Simulation summary

1. elementary step MoO2I* + * → MoO2* + I* on tetragonal MoSi2(112) with Si termination: harmonic transition-state theory on RPBE//rev-vdW-DF2 (remark: the surface itself rearranges) log10 of the forward rate coefficient in s⁻¹ at 200 °C 12.0, log10 of the forward rate coefficient in s⁻¹ at 300 °C 12.0, log10 of the forward rate coefficient in s⁻¹ at 400 °C 12.1, common logarithm of the rate constant of the back reaction in s⁻¹ per site, at 300 °C and unit coverages 9.6
2. loss of one H atom from adsorbed CHCHCHCHC to the Rh(111) surface, leaving CCHCHCHC* and H*: harmonic transition-state theory on RPBE//rev-vdW-DF2 log10 of the forward rate coefficient in s⁻¹ at 200 °C 10.8, log10 of the forward rate coefficient in s⁻¹ at 300 °C 11.3, log10 of the forward rate coefficient in s⁻¹ at 400 °C 11.7, common logarithm of the rate constant of the back reaction in s⁻¹ per site, at 300 °C and unit coverages 7.4